Formula  Space group  Case  experimental value  Method  Remark  Result
tetragonal Ca2AlO3Br  #129  -  -  PBEsol, at the ground state's structure  -  estimated depth of the Ce³⁺ 5d level below the conduction band edge 1.09 eV
monoclinic Ag8Cd4FeSn3Se12S4  #8  -  -  r²SCAN+rVV10  -  theoretical density 5.58 g/cm³; decomposition energy (negative if stable) 49 meV per atom; energy of cohesion 3.20 eV per atom; N(E_F) 0.21 per eV per atom
monoclinic Ta5W intermetallic  #12  -  -  DFT-r2SCAN  -  shear modulus of elasticity 71 GPa; Young's modulus 193 GPa
orthorhombic barium palladium oxide (Ba2PdO3)  #71  Vac_O^{0} center  -  DFT-r2SCAN  -  change in net magnetic moment per vacancy 0.00 Bohr magnetons
ZnAlAsS  R3m  -  -  DFT-HSE06  -  theoretical band gap E_g 2.30 eV
monoclinic ordered K0.5Li0.5F  #15  -  -  r²SCAN+rVV10  -  shear modulus of elasticity 18 GPa; Young's modulus 47 GPa
cubic strontium tin arsenide (Sr4SnAs4)  #218  (111)-oriented surface  -  r²SCAN+rVV10  may be polar  surface energy σ 0.97 J/m^2
orthorhombic ZnGaAsS  #31  -  -  DFT-r2SCAN  -  cell volume per atom 21.2 A^3/atom
rhombohedral magnesium orthosilicate  #148  ISPIN = 1  Mg2SiO4 (olivine, Pnma): density 3.21 g/cm³  DFT-r2SCAN  -  theoretical density 2.68 g/cm³; energy of cohesion 5.81 eV per atom
orthorhombic cadmium beryllium oxide (Cd2BeO3)  #36  (100)-oriented surface  -  DFT-r2SCAN  -  surface energy σ 0.91 J/m^2
Cs3Sr2Br7  I4/mmm  -  -  DFT-HSE06  -  theoretical band gap E_g 5.35 eV
orthorhombic La4Ni3Ru intermetallic  #25  -  -  DFT-r2SCAN  -  cell volume per atom 22.8 A^3/atom
tetragonal manganese cobalt germanide (MnCoGe4)  #87  As as a dilute alloying solute  -  DFT-r2SCAN  -  solution energy of As 0.11 eV; enthalpy of solution of As at saturation 0.64 eV; change in crystal volume on incorporating a single arsenic impurity 1.3 Å^3
tetragonal dipotassium tellurate  #139  -  -  DFT-r2SCAN  -  B_0 77 GPa
orthorhombic germanium(IV) sulfide  -  -  GeS2 (amorphous): optical gap 3.15 eV  G₀W₀@r²SCAN  -  theoretical E_g (G0W0) 4.15 eV
orthorhombic nickel iridium germanide (NiIrGe2)  #31  -  -  DFT-r2SCAN  -  B_0 170 GPa